Compound; System; Functional; Shortest Ta–W interatomic distance [Å]; Bader partial charge on the Ta solute [e]; Solute-induced expansion normal to the boundary (relative to the clean boundary) [Å]
Ta-decorated Σ3 (111)[1-10] STGB of BCC W; substitutional solute on the W site, 1.44 atoms nm⁻²; r2SCAN; 2.89; 1.00; 0.04